## Al, neutral interstitial Al, 27-atom cell
PBE results
remark: doubtful: the k-mesh, or the interpolation on it, may be too coarse
electronic density of states near the Fermi level (within about 0.4 eV): 0.463 states/eV per atom

## NbPSe (C2/m)
PBEsol results
remark: doubtful: the average over energy may be far from the value at the Fermi level itself, and can even change the other way
electronic density of states near the Fermi level (within about 0.4 eV): 0.494 states/eV per atom

## orthorhombic ordered Ta0.2Nb0.8N (No. 38)
r²SCAN results
electronic density of states near the Fermi level (within about 0.4 eV): 0.112 states/eV per atom

## rhombohedral GeSb2Te4 (No. 166), In substituting for Ge, 1 in 4
PBEsol results
electronic density of states near the Fermi level (within about 0.4 eV): 0.447 states/eV per atom